Simulation summary

the aqueous cleavage of the Ga-N bond of Ga(OH)2(H2O)-NHGa(OH)2(H2O) (a cluster model of GaN) by NH2OH (by its O), 3 further explicit waters, etchant at 1 mol/L, a path on which the metal first binds the new group; r²SCAN-D4/SMD//B3LYP-D4 (remark: this method missed its lab check; the change with temperature is unreliable; the metal has fewer neighbors than in many solids, so may react far more easily than its film; the metal may hold too few waters; ωB97M-V's barriers on metals are below measured ones; forms with a further bridge, which can be much lower, were left out); per-bond log10 TST rate (rate in s⁻¹) for 1 M etchant at T = 80 °C: 4.3
silicon dangling bond back-bonded to three nitrogen atoms near the interface of Si₃N₄ on polar GaN faces, 5.1 Å from the N-face GaN (000-1) interface (interface 2) into the amorphous Si₃N₄; DFT-r2SCAN (remark: one site in one model; shallow levels aren't counted); thermodynamically stable charge state for EF at the GaN valence band maximum: 1 e; q(EF = E_CBM), GaN: 0.00 e